Calculated properties

Formula, Symmetry, Case, Functional, Remark, Result
Al12Ga3Zn, #123, "neutral missing Al atom (VAl) (site 4 of 5), 32-atom cell", DFT-LDA, -, density of states within about 0.4 eV of the Fermi energy 0.401 states/eV per atom
Sr2MnRh4Sb3, P-4m2, "Bi substituting for Sb (4-fold site), 6.67% Bi", DFT (PBEsol), not the ground state, density of states within about 0.4 eV of the Fermi energy 0.660 states/eV per atom; spin polarization near EF -4.25 %; net spin magnetic moment per cell 20.37 μB; maximum local spin moment 3.808 μB
L12 Ir3Nb, -, "Zn-for-Nb substitution (ZnNb), 1 in 8", r²SCAN+D3(BJ), -, density of states within about 0.4 eV of the Fermi energy 0.476 states/eV per atom
AlTi6As2, #157, "neutral Al on the As site (AlAs), 27-atom cell", HISS, -, density of states within about 0.4 eV of the Fermi energy 0.431 states/eV per atom